{"formula": "amorphous 4:1:1 indium-gallium-zinc oxide", "case": "O atom (bonded to 4 In; 3.35 Å from the defect) at an O vacancy (charge 0; the missing O was bonded to 4 In; nearest metals In at 1.8 Å, In at 2.0 Å, In at 2.4 Å, In at 2.7 Å and In at 3.6 Å)", "xc": "HSE06 on r²SCAN geometries", "remark": "such values missed their lab check; a learned potential made the glass; it may ionize in a larger cell", "quadrupole coupling C_Q of ¹⁷O [MHz]": -2.81}
{"formula": "wurtzite ZnO with 4.17% Mn on the cation sublattice", "case": "fully relaxed, single Zn₄₆Mn₂O₄₈ SQS", "xc": "hybrid DFT (HSE06)", "remark": "not checked against measurements", "longitudinal sound speed along c at open circuit [km/s]": 6.44}
{"formula": "aqueous reaction of HF with SiF₃–NHSiH₃ (a molecular model of silicon nitride) to cleave the Si–N linkage", "case": "6 additional explicit water molecules, 1 M etchant, associative mechanism", "xc": "LC-ωPBE-D3(BJ)/SMD//B3LYP-D4", "remark": "this method missed its lab check; ωB97M-V's Si-N barriers are far below those from measured etch rates", "Gibbs energy barrier at 25 °C (largest rise from the reactants or any minimum reached first) [kJ/mol]": 41.6, "log10 of the Eyring rate per bond in s⁻¹ (25 °C, 1 mol/L of etchant)": 5.5}
{"formula": "(101) face of alpha-cristobalite (SiO₂) bearing 4.9 NH₂ groups per square nanometer", "case": "O atom (in C4H10AlO; bonded to C and Al; accepting an H bond from N) of the adsorbed product of the step N-H* + AlMe2(OiPr) → N-AlMe(OiPr)* + CH4, adsorbate coverage of 0.61 per nm²", "xc": "PBEsol ΔSCF on r²SCAN+rVV10 geometries", "remark": "not checked against measurements; one of several forms of this termination; the surface is metastable, as it has a lower form; the product may have lower forms", "core-level O 1s binding-energy shift (relative to O bonded to C and Al in gaseous AlMe2(OiPr)) [eV]": -1.75}
{"formula": "amorphous In-Ga-Zn oxide (In:Ga:Zn = 3:2:1)", "case": "In atom (bonded to 6 O; 3.73 Å from the defect) at an O vacancy holding one H (charge +1; as H on metal; the missing O was bonded to 1 In, 1 Ga and 1 Zn; nearest metals Ga at 1.8 Å, Zn at 1.9 Å, In at 2.3 Å, Ga at 3.2 Å and Ga at 3.5 Å)", "xc": "HSE06 on r²SCAN geometries", "remark": "such values missed their lab check, which had only other elements; a learned potential made the glass", "quadrupole coupling C_Q of ¹¹⁵In [MHz]": 284}
{"formula": "IrSi", "sg": "Pnma", "case": "Cd migration by the vacancy mechanism, on Si's site, paired with a vacancy of Si, axes b < a < c", "xc": "optB86b-vdW on r²SCAN geometries", "remark": "not checked against measurements", "solute-vacancy binding energy (positive if they attract) [eV]": 0.44}
{"formula": "LiNbO3-type lithium tantalate", "case": "substitutional Pb impurity at the Ta site (Pb_Ta), chemical potentials referenced to the elemental phases", "xc": "hybrid DFT (HSE06)", "remark": "a hybrid suits this metal reservoir poorly; not checked against measurements", "formation energy with Fermi level in mid gap [eV]": 8.63, "most stable charge with Fermi level in mid gap [e]": -1, "formation energy with Fermi level at valence band top (charge +3) [eV]": 6.38, "formation energy with Fermi level at valence band top (charge -1) [eV]": 11.35, "formation energy with Fermi level at valence band top (charge -3) [eV]": 19.02}
{"formula": "copper dialuminide", "sg": "I4/mcm, #140", "case": "substrate-free layer, 3.11 nm thick, parallel to the (110) plane, 29 atomic planes, both surfaces truncated at the Al plane 1.35 Å above the next Al plane, ordered array of 4.9 F adatoms per nm² on the upper surface", "xc": "DFT (r2SCAN)", "density of states at the Fermi level (per atom of the conductor) [states/(eV atom)]": 0.302}
{"formula": "aqueous [Ce(C2H7O7P2)(H2O)6]²⁺", "case": "square antiprismatic, doublet, ligand bound by 2 phosphoryl O, protonated at alcohol O and phosphoryl O ×3; ligand, in any protonation state: 1-hydroxyethane-1,1-diphosphonate", "xc": "ωB97M-V/SMD//B3LYP-D4 with no outer waters", "lowest Wiberg bond order from Ce to the ligand's phosphoryl O": 0.38, "highest Wiberg bond order from Ce to the ligand's phosphoryl O": 0.43, "lowest Wiberg bond order from Ce to water": 0.29, "highest Wiberg bond order from Ce to water": 0.32}
{"formula": "aqueous-phase oxidation of SiHF-Si at its Si-Si bond (edge site, H-passivated Si10 cluster, (100) model) by H₂O₂ with HF", "case": "cluster + 3 explicit waters, 1 mol dm⁻³ etchant as a preassociated complex, competing non-lowest path, single-step oxidation", "xc": "LC-ωPBE-D3(BJ)/SMD//B3LYP-D4", "remark": "this method missed its lab check", "Gibbs energy barrier at 25 °C (largest rise from the reactants or any minimum reached first) [kJ/mol]": 106.7}
{"formula": "amorphous In-Zn oxide (In:Zn = 5:1)", "case": "O atom (bonded to 3 In at 2.05 to 2.11 Å), defect-free, quenched sample 7", "xc": "DFT (r2SCAN)", "remark": "such values missed their lab check; a learned potential made the glass", "quadrupole coupling C_Q of ¹⁷O [MHz]": 5.56, "field-gradient asymmetry η": 0.28}
{"formula": "interfacial H in the Ir(111)/Si₃N₄(0001) coincidence interface (beta polymorph of Si₃N₄)", "case": "solute coverage 1 atom per 1.60 nm², 25:3 coincidence cell, 30° rotation, Si₃N₄ strained 3.2% and 3.2%", "xc": "DFT (r2SCAN)", "remark": "this method missed its lab check; an idealized interface, with no sites tried inside the Si3N4; the fracture surfaces are metastable; includes a transfer of charge that parted faces wouldn't have", "Rice-Wang change in the work of separation per solute atom (negative if embrittling) (solute on the Si3N4 fracture surface) [eV]": -0.14, "change in the work of separation per area (solute on the Si3N4 fracture surface) [J/m²]": -0.01}
{"formula": "Ga-Zn-O in the amorphous phase (Ga:Zn at. ratio 2:1)", "case": "Ga atom (bonded to 4 O at 1.81 to 1.94 Å), pristine, quenched model 3", "xc": "HSE06 on r²SCAN geometries", "remark": "such values missed their lab check; a learned potential made the glass", "quadrupole coupling C_Q of ⁷¹Ga [MHz]": 16.5}
{"formula": "initially bare 4H-SiC(11-20), after adsorbing 11.2 Cl per nm²", "case": "reaction 1/2 Cl2(g) → Cl(surface), 1.07 nm² cell", "xc": "RPBE//r²SCAN+rVV10", "remark": "r2SCAN+rVV10 missed its lab check on metals; a rebuilt layer, which a real surface needn't reach", "mean reaction energy (from zero up to this coverage) [eV]": -1.57, "mean reaction energy (from 7.5 per nm² up to this coverage) [eV]": -1.34}
{"formula": "wurtzite AlN with 16.7% Zn and 16.7% Si on the cation sublattice", "case": "(0001) film, -1% biaxial strain, one Al₃₂Zn₈Si₈N₄₈ SQS, lowest-barrier unconstrained switching path found, 48 f.u.", "xc": "r²SCAN+rVV10", "remark": "not checked against measurements", "switching barrier [meV per formula unit]": 94.9}
{"formula": "WF₆ adsorbed on OH-terminated amorphous Ta₂O₅ (4.7 OH nm⁻²)", "case": "not dissociated, surface concentration 0.79E14 cm-2", "xc": "rev-vdW-DF2//r²SCAN+rVV10", "remark": "not checked against measurements; one small patch, and a learned potential made the glass; the surface is metastable, as it has a lower form", "adsorption energy (negative if bound) [eV]": -0.88}
{"formula": "baddeleyite-type hafnia", "case": "C–Nb complex (C_O–Nb_Hf), charge 0, spin 1/2, on the O site with 4 Hf at a mean 2.20 Å, about C1 symmetry, nucleus: Nb with 6 O at 1.95 to 2.30 Å and 1 C at 2.00 Å, part of the defect, 2.0 Å from the atom with the most spin", "xc": "PBEsol on HSE06 geometries", "remark": "this charge is never the stable one", "net spin on the atom (in its Voronoi cell) [electrons]": 0.000}
{"formula": "free-standing ZrO₂ slab (parent phase: non-polar orthorhombic Pbcn, orientation: (010), cation layers: 6)", "case": "2 adsorbed H₂O per face per 26 Å² surface unit cell, indices based on a 5.0 × 5.6 × 5.2 Å unit cell", "xc": "r²SCAN+rVV10", "remark": "not checked against measurements; the Pbcn crystal isn't quite a minimum; it may have no barrier to the lower form; only metastable", "energy relative to the bulk monoclinic (P21/c) phase and free H2O at 0 K [meV per cation]": 133.2, "energy above the lowest structure found for this film [meV per cation]": 127}
{"formula": "monoclinic arsenic selenide", "sg": "P2₁/c, #14", "case": "substitutional Ca impurity at the As site (Ca_As), site 4e (3 × Se, mean bond length 2.42 Å)", "xc": "hybrid DFT (HSE06)", "distance from the Ca atom to its nearest neighbour, Se (charge +3) [Å]": 2.91, "displacement of the Ca atom from the lattice site (charge +3) [Å]": 1.49, "distance from the Ca atom to its nearest neighbour, Se (charge +1) [Å]": 2.89, "displacement of the Ca atom from the lattice site (charge +1) [Å]": 1.23, "distance from the Ca atom to its nearest neighbour, Se (charge -1) [Å]": 2.84, "displacement of the Ca atom from the lattice site (charge -1) [Å]": 0.65}
{"formula": "adlayer of dmap on Al-terminated Ni2Al3(10-11)", "case": "1.21 nm² cell, dmap: 1-dimethylamino-2-propoxide", "xc": "optB88-vdW//rev-vdW-DF2", "remark": "not checked against measurements", "mean formation energy per adsorbate (0.8 per nm², against CH4(g), H2O(g), NH3(g) and H2(g)) [eV]": 1.70, "mean formation energy per adsorbate (1.7 per nm², against CH4(g), H2O(g), NH3(g) and H2(g)) [eV]": 1.76, "mean formation energy per adsorbate (2.5 per nm², against CH4(g), H2O(g), NH3(g) and H2(g)) [eV]": 2.01, "mean formation energy per adsorbate (4.1 per nm², against CH4(g), H2O(g), NH3(g) and H2(g)) [eV]": 2.59, "mean formation energy per adsorbate (5.0 per nm², against CH4(g), H2O(g), NH3(g) and H2(g)) [eV]": 2.96}
{"formula": "solid Fe(C14H14O) (C14H14O has SMILES CC(CC([O-])=C1C=CC=C1)c1cc[cH-]c1)", "case": "crystallizing as discrete molecules in P212121, with Z = 4 for the primitive cell", "xc": "r²SCAN-D4//rev-vdW-DF2", "remark": "the same calculation in rev-vdW-DF2 missed its lab check on differences between like compounds; melting and decomposition are ignored; this method overstates metal-organics' vapor pressures, on average over tenfold", "log10 of the vapor pressure in Pa (25 °C)": -1.4, "log10 of the vapor pressure in Pa (75 °C)": 1.1, "log10 of the vapor pressure in Pa (125 °C)": 3.0, "log10 of the vapor pressure in Pa (175 °C)": 4.5, "sublimation temperature at a vapor pressure of 1 Torr [K]": 373}
{"formula": "CH₃C(CH)O adsorbed on CoSi₂(110) exposing both Co and Si atoms", "xc": "rev-vdW-DF2", "shortest bond from adsorbate C to surface Si [Å]": 1.87, "shortest bond from adsorbate C to surface Co [Å]": 2.06, "shortest bond from adsorbate O to surface Si [Å]": 1.73, "longest C-H bond length within the adsorbate [Å]": 1.10, "longest C-C bond length within the adsorbate [Å]": 1.50, "C-O bond length within the adsorbate [Å]": 1.39}
{"formula": "the gas-phase dissociation SeH(NHtBu)⁻ (in loosely held pieces) → Se(NHtBu)⁻ + H", "xc": "ωB97M-V//ωB97X-D3(BJ)", "remark": "not checked against measurements", "dissociation energy at 0 K [eV]": 1.73}
{"formula": "Ga-Zn-O in the amorphous phase (Ga:Zn at. ratio 5:1)", "case": "O atom (bonded to 3 Ga; 3.61 Å from the defect) at an O vacancy with one H 2.0 Å away (charge -1; as H on metal; the missing O was bonded to 3 Ga; the metals nearest to the vacant site are Ga at 1.2 Å, Ga at 1.5 Å, Ga at 2.9 Å, Ga at 3.3 Å and Ga at 3.5 Å)", "xc": "DFT (r2SCAN)", "remark": "such values missed their lab check; a learned potential made the glass; metals trap two of the electrons; includes a lasting rearrangement of the glass", "quadrupole coupling C_Q of ¹⁷O [MHz]": 5.12, "field-gradient asymmetry η": 0.78}